| Compound | System | Functional | Remark | log10 k_des(200 °C) in s⁻¹ | log10 k_des(300 °C) in s⁻¹ | log10 k_des(400 °C) in s⁻¹ |
|---|---|---|---|---|---|---|
| SiCl₂F₂/t-WSi₂(112) (Si-terminated) | - | detailed balance with unit sticking on rev-vdW-DF2 | this method missed its lab check on binding energies | 13.1 | 13.6 | 13.8 |
| adsorbed [Rh(acac)(CO)₂] on the (211) surface of rhodium | acac: acetylacetonate | detailed balance with unit sticking on r2SCAN+rVV10//rev-vdW-DF2 | the same calculation in rev-vdW-DF2 missed its lab check on binding energies; some starts fell apart, so it may be short-lived; the slab's lower magnetic state isn't used | -32.5 | -23.7 | -17.5 |
| MoCl₄ on Mo(321) | - | detailed balance with unit sticking on r2SCAN+rVV10//rev-vdW-DF2 | the same calculation in rev-vdW-DF2 missed its lab check on binding energies; some starts fell apart, so it may be short-lived | -47.5 | -36.1 | -28.2 |
| SiH₃Cl adsorbate on the Si termination of TiSi(210) (axis convention b < c < a) | - | detailed balance with unit sticking on r2SCAN+rVV10//rev-vdW-DF2 | the same calculation in rev-vdW-DF2 missed its lab check on binding energies | 1.8 | 4.4 | 6.2 |
| AlF adsorbed on the Al/Rh termination of RhAl(110) | - | detailed balance with unit sticking on RPBE//rev-vdW-DF2 | the same calculation in rev-vdW-DF2 missed its lab check on binding energies | -11.1 | -6.5 | -3.2 |
| Si(CH3)3(N(C(CH3)(NCH(CH3)2))(CH(CH3)2)) adsorbed on Cu(111) | - | detailed balance with unit sticking on r2SCAN+rVV10//rev-vdW-DF2 | the same calculation in rev-vdW-DF2 missed its lab check on binding energies | 6.6 | 8.5 | 9.8 |
| atomic Br adsorbed on Si-terminated C49-TiSi2(021) (axes a < c < b) | - | detailed balance with unit sticking on RPBE//rev-vdW-DF2 | the same calculation in rev-vdW-DF2 missed its lab check on binding energies | -14.3 | -9.4 | -5.9 |
| Cu(dmap)2 adsorbed on Al-terminated θ-CuAl2(001) | dmap: 1-dimethylamino-2-propoxide | detailed balance with unit sticking on rev-vdW-DF2 | this method missed its lab check on binding energies | -28.9 | -20.5 | -14.7 |